Simulation summary

surface reaction Al(CH3)I2_ads → AlI2_ads + CH3_ads over Mo(321) | harmonic transition-state theory on rev-vdW-DF2 (remark: this method missed its lab check on barriers; a bond is so stretched that an adsorbate may be little more than its pieces; only an estimate, as no saddle converged; a reactant or product has no intact minimum) | log10 of the backward rate constant in s⁻¹ (300 °C, per site at unit coverages) 4.9
gas-phase reaction GaMe2(iPr-amd) → GaMe2 + iPr-amd, iPr-amd: N,N'-diisopropylacetamidinato | ωB97M-V//PBE0-D3(BJ) (remark: not checked against measurements) | bond dissociation enthalpy at 298 K 414.1 kJ/mol | Gibbs energy of reaction at 298 K and 1 bar 355 kJ/mol | Gibbs energy of reaction at 500 K and 1 bar 313 kJ/mol | Gibbs energy of reaction at 700 K and 1 bar 271 kJ/mol
gas-phase dissociative electron attachment e⁻ + nPrNH2 → NH2CH2CH2 + CH3⁻, parent molecule: propylamine | r2SCAN-D4//ωB97X-D3(BJ) (remark: not checked against measurements) | thermochemical threshold energy at 0 K 3.54 eV
3C-carborundum [F-43m, no. 216], ruthenium-for-carbon substitution, 1 × 10²⁰ neutral defects per cubic centimeter | HSE06 (partly with r2SCAN force constants) + T-matrix and Boltzmann transport (remark: the same calculation in r2SCAN missed its lab check; may not be converged in the phonon mesh; from a small supercell, whose images affect the defect strongly) | lattice thermal conductivity at 200 K 252 W/(m K) | lattice thermal conductivity at 400 K 168 W/(m K) | lattice thermal conductivity at 600 K 127 W/(m K)
gaseous BMe2(OEt), name: ethoxydimethylborane | binary-encounter-Bethe (BEB) theory on Hartree-Fock orbitals with an ωB97M-V threshold (remark: not checked against measurements) | peak total electron-impact ionization cross section 14.3 Å² | electron energy at the peak of the ionization cross section 78 eV
tetragonal-phase Hf0.5Zr0.5O2 with space group P42/nmc, epitaxially strained to the (101) plane of the polar phase at -3% biaxial strain, in its own lowest-energy orientation, single Hf16Zr16O64 SQS | r2SCAN (remark: the same calculation in r2SCAN+rVV10 missed its lab check; functionals disagree widely; the atoms moved further after the cell was relaxed, which leaves some stress) | mean static permittivity (at fixed strain) 65.9 | static permittivity normal to the film (at fixed strain, with its fourfold axis at about 45° to the film's normal) 100.3 | lowest principal static permittivity (at fixed strain) 16.9 | middle principal static permittivity (at fixed strain) 37.1 | highest principal static permittivity (at fixed strain) 143.6
gas-phase reaction SbF3 + NH3 → SbF2(NH2) + HF | ωB97M-V//PBE0-D3(BJ) (remark: not checked against measurements; the saddle lies below the separated products; the barrier from the reactants' complex may be much higher) | activation enthalpy at 298 K (one step, from separated reactants) 31.6 kJ/mol | Gibbs energy of activation at 298 K and 1 bar (one step, from separated reactants) 74 kJ/mol | Gibbs energy of activation at 500 K and 1 bar (one step, from separated reactants) 103 kJ/mol | Gibbs energy of activation at 700 K and 1 bar (one step, from separated reactants) 132 kJ/mol
Ti2Rh [I4/mmm, no. 139], r2SCAN-relaxed structure | r2SCAN | ballistic conductance per area (across the (001) plane) 0.404 ×10¹⁵ S/m² | ballistic conductance per area (across the (100) plane) 0.584 ×10¹⁵ S/m² | ballistic conductance per area (across the (110) plane) 0.508 ×10¹⁵ S/m² | ballistic conductance per area (across the (101) plane) 0.564 ×10¹⁵ S/m² | ballistic conductance per area (across the (111) plane) 0.511 ×10¹⁵ S/m²
gas-phase dissociative ionization e⁻ + Ir(acac)(C4H6) → Ir(C4H6) + acac⁺ (rearranged) + 2 e⁻, acac: acetylacetonato, ligand: butadiene | B2GP-PLYP-D3(BJ)//ωB97X-D3(BJ) (remark: not checked against measurements) | thermochemical threshold energy at 0 K 13.73 eV
normal spinel magnesium aluminium oxide, interstitial chlorine atom | HSE06 (remark: the guest may have taken a host atom's site) | distance from the Cl atom to its nearest neighbour, Al (charge -1) 2.30 Å
anion-substituted wurtzite Al0.75Sc0.25N with 2.08 C and 2.08 O atoms per 100 anion sites, zero stress, one Al36Sc12CN46O special quasirandom structure (SQS) | r2SCAN+rVV10 | effective coordination number of O 3.7 | mean bond length of O 1.955 Å | effective coordination number of C 4.0 | mean bond length of C 2.013 Å
indium gallium zinc oxide (InGaZnO4) [P2/m, no. 10], zinc monovacancy, ordered cations, spin moment of 1 μB in the +1 charge state and 0 μB in the 0 charge state | DD-r2SCAN (remark: one charge is never the lowest (negative U); such barriers missed their lab check, and real ones can be far lower) | classical capture barrier from the configuration-coordinate curves (electron capture at charge +1) 0.05 eV | Marcus capture barrier (electron capture at charge +1) 0.07 eV | Marcus capture barrier (hole capture at charge 0) 0.02 eV
one manganese atom on an unsupported, defect-free monolayer of GaS | rev-vdW-DF2 on r2SCAN+rVV10 geometries (remark: not checked against measurements; assumes that the spin changes freely) | barrier to pass through the sheet from its deepest site 1.39 eV
clean tungsten (110) surface, reaction Zr(NMe2)4 → C8H23N4Zr* + H* (by C-H scission; Zr(NMe2)4 = tetrakis(dimethylamido)zirconium) at a full inhibitor layer of butanethiol (bound by BuSH → C4H9* + S* + ½ H2; 2.7 per nm²), 1.48 nm² surface unit cell, gas-phase pressure of 10 Pa | transition-state theory on rev-vdW-DF2//r2SCAN+rVV10 (remark: not checked against measurements; assumes that the H is carried off; with estimated vibrations) | log10 of the net rate per site in s⁻¹, ignoring competing reactions (150 °C) -6.0 | log10 of the net rate per site in s⁻¹, ignoring competing reactions (250 °C) -6.3 | log10 of the net rate per site in s⁻¹, ignoring competing reactions (350 °C) -6.4
unsupported 5-cation-layer (111) slab cleaved from ferroelectric o-HfO2 (Pca21), polar c axis, coverage of 5 H2O per 45 Å² on each face | r2SCAN+rVV10 (remark: not checked against measurements) | mean bond length of OH bound to 2 cations (at the polarization's positive face) 2.17 Å | mean Bader charge of OH bound to 2 cations (at the polarization's positive face) -0.71 e | mean bond length of OH bound to 3 cations (at the polarization's positive face) 2.29 Å | mean Bader charge of OH bound to 3 cations (at the polarization's positive face) -0.71 e | mean Bader charge of H2O bound to no cations (at the polarization's positive face) 0.00 e | mean bond length of H2O bound to 1 cation (at the polarization's positive face) 2.42 Å
a-SiO2 with a surface OH coverage of 4.1 per nm², reaction O-H* + Ru(EtCp)(NC4H4) → O-Ru(EtCp)* + pyrrole (Ru(EtCp)(NC4H4) = (ethylcyclopentadienyl)(pyrrolyl)ruthenium) at a full inhibitor layer of acetic acid (bound by AcOH + OH* → C2H3O2* + H2O; 3.4 per nm²), 1.45 nm² surface unit cell, gas-phase pressure of 10 Pa | transition-state theory on HSE06-D3(BJ)//r2SCAN+rVV10 (remark: not checked against measurements; from a constrained structure, not a true saddle; one patch of a glass that a learned potential made; the separated products may be too high; the slab has a lower form; with estimated vibrations) | log10 of the net rate per site in s⁻¹, ignoring competing reactions (150 °C) -25.0 | log10 of the net rate per site in s⁻¹, ignoring competing reactions (250 °C) -20.7 | log10 of the net rate per site in s⁻¹, ignoring competing reactions (350 °C) -17.7
adsorbate-free Ru(0001), C atom (in C10H24N3W; bonded to N and 3 C; one of 2 alike) of reacted W(NtBu)2(NMe2)2 (split into C10H24N3W (on Ru) and C2H6N (on Ru)), coverage 0.63 × 10¹⁴ cm⁻² | r2SCAN on r2SCAN+rVV10 geometries (remark: other products may be lower) | Bader charge of C (ground state) 0.43 e | Bader charge of C (with the core hole, counting its charge) -0.69 e | adsorbate's gain of Bader electrons with the core hole (which overstates the charge transfer) 0.66 | range of the initial-state C 1s shifts over the like atoms (highest less lowest) 0.06 eV
Al_Ga with added H near the a-HfO2/a-InGa3Zn2O8 interface, within non-crystalline InGa3Zn2O8, 1.1 Å from interface no. 1 | TASK (remark: one site in one model; shallow levels aren't counted) | stable charge across the gap of amorphous InGa3Zn2O8 1 e
Si(nPr)(OMe)3 adsorbed on Si(100)-(2×1), with one OH and one H on each dimer, and every OH on the same side of the row, molecular adsorption, coverage 0.42 nm⁻² | ωB97M-V//r2SCAN+rVV10 (remark: not checked against measurements) | adsorption energy (negative if bound) -0.86 eV
dissociative electron ionisation of an isolated InF2I molecule into InFI⁺, atomic fluorine and 2 outgoing electrons | ωB97M-V//ωB97X-D3(BJ) (remark: not checked against measurements) | thermochemical threshold energy at 0 K 12.45 eV
Ti(CH3)Cl3* dissociation into TiCl3* and CH3* on the N/Ti-terminated TiN(100) surface | rev-vdW-DF2 | Ti-C distance in the transition state (breaking bond) 3.72 Å | magnitude of the transition state's imaginary frequency (rigid slab) 253 cm-1 | net Bader charge on the adsorbate in the transition state -0.87 e | zero-point correction to the forward barrier -0.04 eV
gas-phase dissociative ionization e⁻ + SnH3(NEt2) → SnH2(NEt2)⁺ + H + 2 e⁻ | PBE0-D3(BJ)//ωB97X-D3(BJ) (remark: not checked against measurements) | thermochemical threshold energy at 0 K 9.35 eV
transition state for the gas-phase protolysis reaction WOCl4 + CH3OH → WO(CH3O)Cl3 + HCl, singlet PES | ωB97X-D3(BJ) | magnitude of the imaginary frequency 871 cm-1 | total Hirshfeld charge on the first reactant's atoms -0.12 e
aqueous oxidation of the Si-H bond of Si(OSiH3)3-H (a cluster model of silicon's native oxide) by peracetic acid, explicit solvation by 3 extra waters, 1 molar etchant, oxidation in more than one elementary step | PBE0-D3(BJ)/SMD//B3LYP-D4 (remark: this method missed its lab check; in ωB97M-V/SMD it lies below a neighboring minimum, so is no barrier from that side) | Gibbs energy of the first transition state relative to the separated reactants (Si-O forms and H transfer, 25 °C) 72.4 kJ/mol